First-principles data

r²SCAN gives Ti3Ru3Ge2Si (P-62m, hexagonal) a G of 95 GPa and an E of 247 GPa.
r²SCAN predicts that intermetallic Ba5PdTl2 (Fmmm, orthorhombic) has an average volume per atom of 42.1 Å^3/atom.